Computed values

perovskite SrTiO3 with 1 La for Sr and 1 Al for Ti in 4 formula units, lowest arrangement found, (001) film at 0% biaxial strain, space group P1; GGA-PBEsol (remark: not checked against measurements; for one orientation of the dopants); calculated VBM–CBM gap 2.04 eV
gas-phase reaction Rh(tfac)3 → Rh(tfac)2 + tfac, tfac: trifluoroacetylacetonato; a collision-limit estimate on PBE0-D3(BJ) (remark: not checked against measurements); upper-limit estimate of log10(k∞ / s⁻¹) at T = 200 °C -9.3; upper-limit estimate of log10(k∞ / s⁻¹) at T = 300 °C -3.8; upper-limit estimate of log10(k∞ / s⁻¹) at T = 400 °C 0.1
Co-site S at the commensurate CoAl(110)/3C-SiC(111) heterointerface, Si-terminated on the SiC side, one impurity atom per 0.90 nm², near-coincidence match of 8:11 surface cells, in-plane rotation 12.4°, misfit accommodated by straining SiC 3.1% and -3.3%; GGA-PBEsol (remark: not checked against measurements; an idealized interface, with no sites tried inside the SiC; the host has moments that may be an artifact; the interface was relaxed in a higher electronic state); solute binding energy at the most stable site relative to a substitutional site in bulk CoAl, negative if bound -2.41 eV
a free-standing (111) film of 2 cation layers cut from polar orthorhombic (Pca21) ZrO2, polar axis c, in-plane lattice relaxed, with areas as cut, bare, faces named by its polarization as cut; r2SCAN on r2SCAN+rVV10 geometries (remark: not checked against measurements; the film left that phase as it relaxed, and what it became depends on the search); surface excess energy per unit area relative to the parent crystal, averaged over both sides 0.908 J m⁻²; ΔE vs. bulk monoclinic (P21/c) 698.0 meV per cation; vacuum level offset ΔE_vac (positive polar face minus negative polar face) -0.35 eV
gas-phase dissociative electron attachment e⁻ + SnEt2Cl → SnEtCl + C2H5⁻; PBE0-D3(BJ)//ωB97X-D3(BJ) (remark: not checked against measurements); 0 K thermochemical limit for the reaction 1.65 eV
gas-to-solid reaction forming one RuSi(s) from RuF5(g) and 9/2 SiHCl3(g), with 9/4 SiCl4(g), 5/4 SiF4(g) and 9/2 HCl(g) as by-products; CCSD(T) with measured sublimation enthalpies and rev-vdW-DF2's formation energy of the solid; ΔH_rxn(298 K) -10.77 eV
bare MgO(100) surface, reaction MgCl2(PMe3)2* + 2 H* (on O) → Mg vacancy holding 2 H + MgCl2(PMe3)2(g) at a top Mg atom (originally bonded to 5 O), A = 1.41 nm² per surface cell; ωB97M-V//r2SCAN+rVV10 (remark: not checked against measurements; a state may be metastable); energy cost of releasing the etch product from the surface into the gas phase 2.89 eV
4H-SiC (P63mc), Y on C's site, on the 2a site with 4 Si neighbours at a mean 1.89 Å; HSE06 hybrid DFT; closest yttrium–carbon distance, charge state +5 2.48 Å; magnitude of the Y displacement from its lattice site for defect charge +5 1.03 Å; closest yttrium–carbon distance, charge state +4 2.46 Å; magnitude of the Y displacement from its lattice site for defect charge +4 1.02 Å; closest yttrium–silicon distance, charge state +3 2.36 Å; magnitude of the Y displacement from its lattice site for defect charge +3 1.01 Å
OH-terminated α-cristobalite SiO2(101), 4.9 single SiOH/nm², reaction O-H* + AlMe2Cl → O-AlMeCl* + CH4 (first ligand exchange), lateral cell area of 1.63 nm²; ωB97M-V//r2SCAN+rVV10 with a CCSD(T) cluster correction (remark: r2SCAN+rVV10 missed its lab check on barriers); barrier height referenced to the adsorbed state 0.85 eV; TS energy vs. separated reactants -0.57 eV; reverse barrier from the adsorbed products 2.45 eV
In-Ga-Zn oxide (amorphous, 5:1:6 metal atomic ratio), Zn atom (bonded to 4 O at 1.90 to 2.04 Å) (the higher in coupling of 2 such), undefected host, quenched structure no. 4; r2SCAN meta-GGA (remark: such values missed their lab check; a learned potential made the glass); zinc-67 quadrupolar coupling C_Q 23.0 MHz; asymmetry ηQ of the quadrupole coupling tensor 0.43
Co substituting for Al at the (112)[1-10] symmetric tilt grain boundary in θ-CuAl2, one solute atom per 0.83 nm²; RPBE (remark: not checked against measurements; a lower, rearranged form isn't counted); solute binding energy at the most stable site relative to a substitutional site in bulk CuAl2, negative if bound -1.20 eV
reaction Ta(N(CH3)2)5(g) + Si2H6(g) → TaSi2(s) + 5 CH3NCH2(g) + 11/2 H2(g); optB88-vdW//rev-vdW-DF2 (remark: this method missed its lab check, putting depositions too far uphill); E_elec(products) − E_elec(reactants) 5.70 eV; free energy of reaction, ΔGr, at 200 °C and a partial pressure of 1 bar for each gas -0.94 eV; free energy of reaction, ΔGr, at 300 °C and a partial pressure of 1 bar for each gas -2.12 eV; free energy of reaction, ΔGr, at 400 °C and a partial pressure of 1 bar for each gas -3.30 eV